## VNbAg₂S₄ (#187)
DFT-r2SCAN results
B/G ratio: 2.52
longitudinal wave speed cL: 4.85 km s⁻¹
transverse wave speed cT: 2.47 km s⁻¹
mean sound speed: 2.77 km s⁻¹
Debye temp.: 312 K
amorphous limit of the lattice thermal conductivity: 0.78 W/(m K)

## lautite (CuAsS) (Pnma)
DFT-r2SCAN results
Bader volume averaged over Cu sites: 14.1 Å3
Bader volume averaged over As sites: 21.3 Å3
Bader volume averaged over S sites: 22.4 Å3

## Zr3TeI7 (P3m1)
r2SCAN+rVV10 shifted to the HSE06 gap results
zero-frequency electronic refractive index: 2.63
high-frequency dielectric constant: 6.92
RI at 589 nm: 2.83
birefringence in the long-wavelength limit: 0.210
birefringence (λ = 589 nm): 0.975
direct absorption edge (α = 1 μm⁻¹): 1.60 eV

## TiSb₃P₆O₂₄ (#146)
r2SCAN+U results
minimum P–O interatomic distance: 1.51 Å
minimum Ti–O interatomic distance: 1.92 Å
minimum Sb–O interatomic distance: 1.94 Å